HSE06 hybrid DFT run on AgMg2Y [F-43m], neutral V_Ag, 32-atom supercell, referenced to the pure elements (remark: doubtful: it includes the strain energy of another functional's geometry) finished: formation energy E_f = 1.73 eV